Compound & Symmetry & Case & Functional & Result \\
\hline
MgHfRhIr & F-43m & (111) surface, ending in Mg over Ir and, on the other side, ending in Rh over Hf & DFT (r2SCAN) & mean surface energy 2.32 J/m²; mean tensile surface stress averaged over directions 2.2 N/m \\
spinel Sn3N4 & Fd-3m & (111) surface, ending in Sn over Sn and 3 N and, on the other side, ending in Sn over 3 N & DFT (r2SCAN) & mean surface energy 2.22 J/m²; mean tensile surface stress averaged over directions -1.2 N/m \\
MoSb2S & C2/m & (100) surface, ending in S over Sb and, on the other side, ending in Sb over Sb, S and Sb & DFT (r2SCAN) & mean surface energy 0.46 J/m²; mean tensile surface stress averaged over directions 0.7 N/m \\
Sr$_3$CoIrO$_6$ & No. 167 & (10$\bar{1}$1)-oriented surface, top layer O, then SrCo and, on the other side, top layer Sr, then O & DFT (r2SCAN) & mean surface energy 1.17 J/m²; mean tensile surface stress averaged over directions 0.3 N/m \\
Sr$_3$ZnRhO$_6$ & No. 167 & (01$\bar{1}$2)-oriented surface, top layer O, then Sr and, on the other side, top layer O, then SrZn & DFT (r2SCAN) & mean surface energy 1.05 J/m²; mean tensile surface stress averaged over directions 0.4 N/m \\
Ti3CrC2As2 & P3m1 & (10-12) surface, ending in Ti over TiAs and, on the other side, ending in Cr over TiAs & DFT (r2SCAN) & mean surface energy 1.72 J/m²; mean tensile surface stress averaged over directions 2.6 N/m \\
ordered MoTe$_{0.5}$SeS$_{0.5}$ & No. 156 & (0001)-oriented surface, top layer Se, then Mo, Se, Se, Mo, Se and Te and, on the other side, top layer S, then Mo, S and Te & r2SCAN+rVV10 & mean surface energy 0.19 J/m²; cleavage energy 23.9 meV/Å²; mean tensile surface stress averaged over directions 0.1 N/m \\
Hf$_2$VFe$_3$ & No. 166 & (0001)-oriented surface, top layer 3 Fe, then Hf and, on the other side, top layer Hf, then V & DFT (r2SCAN) & mean surface energy 2.61 J/m²; mean tensile surface stress averaged over directions 0.7 N/m \\
ordered Mg$_{0.5}$Zn$_{0.5}$S & No. 156 & (10$\bar{1}$0)-oriented surface, top layer MgS, then ZnS and, on the other side, top layer ZnS, then MgS & DFT (r2SCAN) & mean surface energy 0.54 J/m²; filled surface states above valence top 0.25 eV; mean tensile surface stress averaged over directions 0.1 N/m \\
monoclinic ordered HgGeAs₁.₅P₀.₅ & C2 & (001) face, top layer Hg, then As and, on the other side, top layer As, then Hg & r2SCAN+rVV10 & mean surface energy 0.69 J/m²; mean tensile surface stress averaged over directions 1.5 N/m \\
TaV2C & Cmcm & (001) surface, ending in V over V and, on the other side, ending in TaC over V & DFT (r2SCAN) & mean surface energy 3.39 J/m²; mean tensile surface stress averaged over directions 3.4 N/m \\
LaY$_7$O$_{12}$ & No. 24 & (011)-oriented surface, top layer O, then YO and, on the other side, top layer Y, then O & DFT (r2SCAN) & mean surface energy 1.28 J/m²; filled surface states above valence top 0.21 eV; empty surface states below conduction bottom 0.65 eV; mean tensile surface stress averaged over directions 0.3 N/m \\